Calculated properties

We ran r²SCAN+rVV10 on the reaction SiH2(g) + Cl* → SiH2Cl* (insertion in a surface bond) at a surface Si atom on Cl-covered Si(110) (1.25 nm² surface cell) (remark: includes the strain of a crowded layer) and found that its Si-Si distance at the transition state (a bond that the reaction forms) is 3.12 Å, its Si-Cl distance at the transition state (a bond that the reaction forms) is 2.37 Å, its Si-Cl distance at the transition state (a bond that the reaction breaks) is 2.11 Å and its lower bound on the transition state's imaginary frequency is 111 cm-1.

We ran harmonic transition-state theory on rev-vdW-DF2 on CH₂CCH₂* → CH₂CCH* + H* on Al/Ir-terminated IrAl(110) (remark: this method missed its lab check on barriers) and found that its log10 of the forward rate constant in s⁻¹ (200 °C) is 8.1, its log10 of the forward rate constant in s⁻¹ (300 °C) is 9.0, its log10 of the forward rate constant in s⁻¹ (400 °C) is 9.6, its log10 of the backward rate constant in s⁻¹ (300 °C, per site at unit coverages) is 1.3 and its log10 of the reaction probability per collision from the gas (300 °C) is 0.0.